Task: estimate the r²SCAN result for NbNi$_4$ (I4/m).
Answer: average volume per atom 12 Å³/atom

Task: estimate the MACE-MPA-0+D3(BJ) (machine-learned potential) result for Ba$_2$Y$_2$Ge$_2$O (I4/mmm).
Answer: average volume per atom 27 Å³/atom